Computed values

At the rev-vdW-DF2 level, out-diffusion of nitrogen at the (110) face of rhodium (1.6 N atoms/nm², from its most stable site up to 2.15 Å deep to that on the surface) (remark: not checked against measurements; not the effective barrier, as the route passes a lower minimum that would trap the atom) shows an energy of the saddle point relative to the starting site (without zero-point energy) of 0.05 eV.
According to PBEsol + transition-state theory with r²SCAN vibrations, the W adatom on Si/W-terminated C11b WSi2(110) (ideal cut) (remark: the same calculation in r2SCAN missed its lab check on pure metals' adatoms; its lowest form is W on Si's site plus Si adatom; this ideal face wouldn't be stable in equilibrium; may not be converged with the cell's size) has a log10 of the surface mass-transport diffusivity δD in cm³/s at 100 °C (across [-110], stoichiometric crystal) of -64.1, a log10 of the surface mass-transport diffusivity δD in cm³/s at 300 °C (across [-110], stoichiometric crystal) of -45.1 and a log10 of the surface mass-transport diffusivity δD in cm³/s at 400 °C (across [-110], stoichiometric crystal) of -39.9.
According to HSE06 ΔSCF on r²SCAN geometries, a Ga atom (with a share of the trapped electrons; neighbours O at 1.90, 1.93, 2.16 and 2.19 Å; nearest metal Zn at 2.78 Å; 1.78 Å from the defect) at an O vacancy with one H 2.4 Å away (charge -1; as H on metal; the missing O was bonded to 1 Ga and 3 Zn; the metals nearest to the vacant site are Zn at 1.6 Å, Ga at 1.8 Å, Zn at 2.0 Å, Zn at 2.5 Å and Zn at 3.5 Å) in amorphous gallium zinc oxide with an atomic Ga:Zn ratio of 1:2 (remark: not checked against measurements; a learned potential made the glass; metals trap two of the electrons, and in HSE06 such forms are almost never as stable as charge +1; without the cell's charged background, about 0.2 eV higher per unit of positive charge) has a core-level Ga 2p binding-energy shift (relative to its element's mean in the defect-free film) of -0.24 eV.
At the HSE06-D3(BJ)//r²SCAN+rVV10 level, the etch step (*O)SiF3 + HF(g) → *OH + SiF4(g) (HF breaking the last Si-O back bond; once the site has reacted with 2 HF) on α-quartz SiO2(10-10) with 7.6 vicinal silanols per nm² (1.31 nm² cell) shows a calculated gap of the thin slab with its surface states (before the step) of 7.29 eV, a highest occupied level of the slab (before the step, relative to vacuum) of -9.28 eV, a lowest unoccupied level of the slab (before the step, relative to vacuum) of -2.00 eV, a calculated gap of the thin slab with its surface states (after the step, with any gaseous product gone) of 7.48 eV, a highest occupied level of the slab (after the step, with any gaseous product gone, relative to vacuum) of -9.43 eV and a lowest unoccupied level of the slab (after the step, with any gaseous product gone, relative to vacuum) of -1.95 eV.
According to DD-r²SCAN, Ag on Si's site in zinc-blende SiGe [F-43m] (an ordered alloy, net spin 2 μB at charge -1 and 1 μB at charge -2) (remark: the spin is unsure) has a transition level above valence band (-1/-2) of 0.86 eV and a transition level below conduction band (-1/-2) of 0.24 eV.
According to r2SCAN, the N-B pair (N_i–B_Ga) in gallium nitride (GaN) (charge -1, Cs symmetry, local vibrational mode: the highest of 10, shared by the defect's N and B) has a harmonic wavenumber of 1241 cm-1, a harmonic wavenumber (¹⁰B in place of ¹¹B at the defect's B) of 1263 cm-1, a harmonic wavenumber (¹⁵N in place of ¹⁴N at the defect's N) of 1218 cm-1 and a harmonic wavenumber (¹⁵N in place of ¹⁴N at an N 1.48 Å from the defect's N) of 1238 cm-1.
At the r2SCAN level, C substituting for Si at the Σ3 (111)[1-10] symmetric tilt grain boundary in diamond-cubic Si (most stable site, charge 0, one solute atom per 1.16 nm²) shows a shortest C-Si distance from the solute of 2.01 Å, a Bader charge of the C solute of -2.44 e and a Voronoi volume of the C solute of 13.7 Å³.
According to r2SCAN, a C dopant on an O site (CO) in polar orthorhombic HfO2 [Pca21, no. 29] (charge +2, at a 4-fold site of O, C1 symmetry, local vibrational mode: the highest of 2, mainly a stretch of O-C) has a share of the mode's kinetic energy (on the defect's C) of 0.59, a share of the mode's kinetic energy (on an O 1.48 Å from the defect's C) of 0.32 and a share of the mode's kinetic energy (on an O 1.51 Å from the defect's C) of 0.04.
According to LAK ΔSCF on r²SCAN geometries, an O atom (of a hydroxyl; neighbours Zn at 2.02 Å (which has 4 O), Zn at 2.03 Å (4 O), Zn at 2.08 Å (4 O); H at 0.997 Å; 1.0 Å from the defect) at interstitial H (charge +1; as a hydroxyl; nearest metals Zn at 2.3 Å, Zn at 2.4 Å, Zn at 2.6 Å, In at 2.8 Å and Zn at 3.0 Å) in amorphous In-Ga-Zn-O (In:Ga:Zn = 5:1:3) (remark: a learned potential made the glass; without the cell's charged background, about 0.2 eV higher per unit of positive charge) has a core-level O 1s binding-energy shift (relative to its element's mean in the defect-free film) of 1.76 eV.
According to harmonic transition-state theory on RPBE//rev-vdW-DF2, the reaction Al(CH3)2Cl* → Al(CH3)Cl* + CH3* on Al/Ni-terminated NiAl(110) precovered with 3.2 PF3 per nm² (0.94 nm² cell) (remark: may be too fast, as any rise to the separated fragments isn't counted) has a log10 of the reaction probability per collision from the gas (300 °C, if the layer doesn't block it) of -17.6.
According to optB88-vdW//rev-vdW-DF2, dissociation of adsorbed SiH2OC(CF3)(CHC(CF3)(O)) into adsorbed SiHOC(CF3)(CHC(CF3)(O)) and an adsorbed H atom on the (100) surface of Ir (remark: the same calculation in rev-vdW-DF2 missed its lab check; no saddle was found on the path) has an energy of the proposed path's top above the adsorbed reactant of 0.08 eV.
At the r²SCAN+rVV10 level, a loss peak (mostly the scissor of NH2 bonded to Si) in the infrared difference spectrum (after less before, reacting groups only, field normal to the surface, 20 cm-1 line width) of the step N-H* + Mo(NtBu)2(NMe2)2 → N-Mo(NtBu)2(NMe2)* + HNMe2 on β-Si3N4(0001) surface terminated with 6.0 NH2 and 6.0 NH per nm² (1.5 nm² cell) (remark: not checked against measurements; the product may have lower forms) shows an infrared intensity lost (per cell, as that of one line of the same height) of 57 km/mol.
At the transition-state theory with Eckart tunneling on ωB97M-V//ωB97X-D3(BJ) level, the gas-phase reaction WBr3Cl2 + HCl → WBr2Cl3 + HBr (remark: this method missed its lab check on rates; strong spin-orbit coupling is left out) shows a log10 of the rate constant in cm³ molecule⁻¹ s⁻¹ (100 °C, high-pressure limit) of -16.3, a log10 of the rate constant in cm³ molecule⁻¹ s⁻¹ (200 °C, high-pressure limit) of -15.8, a log10 of the rate constant in cm³ molecule⁻¹ s⁻¹ (300 °C, high-pressure limit) of -15.4 and a log10 of the rate constant in cm³ molecule⁻¹ s⁻¹ (400 °C, high-pressure limit) of -15.1.
At the r²SCAN on HSE06 geometries level, the Hf-Ca pair (HfY–CaY) in cubic Y2O3 (charge -1, spin 1/2, on the Y site with 6 O at a mean 2.28 Å and the Y site with 6 O at a mean 2.28 Å, about C1 symmetry, nucleus: Y with 6 O at 2.27 to 2.35 Å, with the most spin) shows a net spin on the atom (in its Voronoi cell) of 0.175 electrons.
According to HSE06, Y on Al's site next to Y on Al's site in α-Al2O3 [R-3c] (charge +1, spin 1/2, about C1 symmetry, nucleus: O with 3 Al at 1.88 to 2.01 Å and 1 Y at 2.51 Å, with the most spin) has a principal ¹⁷O hyperfine value (smallest in size) of 48.2 MHz, a principal ¹⁷O hyperfine value (middle in size) of 48.3 MHz, a principal ¹⁷O hyperfine value (largest in size) of -241 MHz and a core-polarization part of the isotropic ¹⁷O hyperfine coupling of 81.5 MHz.
At the rev-vdW-DF2//r²SCAN+rVV10 level, the removal of one surface atom as CF(g) on diamond(100)-(2×1), with one H on each dimer atom, after replacing 1.0 H per nm² by F (1.01 nm² cell) (remark: not checked against measurements; an upper bound) shows a removal energy (at the easiest site found, with any ligands taken from the surface) of 9.10 eV.